First-principles data

Ca₂PtSnO₆ (P2₁/c), calcium-on-platinum antisite, in the growth environment that most promotes this defect by r²SCAN with HSE06 band edges (remark: further charges may be stable) => formation energy in the -1 charge state with the Fermi level at the valence band maximum 3.68 eV, formation energy in the -2 charge state with the Fermi level at the valence band maximum 4.36 eV
Na₂AuSb (Cmcm), sodium-on-gold antisite, in the growth environment that most promotes this defect by r²SCAN+rVV10 with HSE06 band edges => formation energy in the 0 charge state with the Fermi level at the valence band maximum 0.64 eV
(111)-oriented half-Heusler TbNiSb surface, Tb-terminated, with Ni beneath, from the bulk band edges by r2SCAN (remark: 4f levels left out) => E_vac − E_VBM 3.04 eV
CuₓAg₁₋ₓAlS₂ (x = 0.75) (I4̄2d), random solid solution by r2SCAN => E_f -0.95 eV atom⁻¹